Task: estimate the TASK result for a •N≡Ga3 dangling bond with the N replaced by S, near the interface of SiO2 on polar-face Al0.25Ga0.75N (1.1 Å inside Al0.25Ga0.75N from interface 2, SiO2/Al0.25Ga0.75N on the (000-1) N face) (remark: one site in one model; one charge is only metastable; the carrier is trapped on other atoms nearby; the same calculation in HSE06 missed its lab check).
Answer: (+2/+1) charge transition level above the VBM of Al0.25Ga0.75N -0.98 eV

Q: What does HISS give for Al at the Si site near the Si3N4-on-Al0.25Ga0.75N polar-face interfaces (a-Si3N4, 1.7 Å from interface 1 on metal-polar Al0.25Ga0.75N(0001), site with 4 N neighbours) (remark: one site in one model; the glass itself may hold the carrier; involves a charge at which the stack's own anions bond to each other; the same calculation in HSE06 missed its lab check)?
A: The (+1/0) charge transition level above the VBM of Al0.25Ga0.75N is 0.87 eV.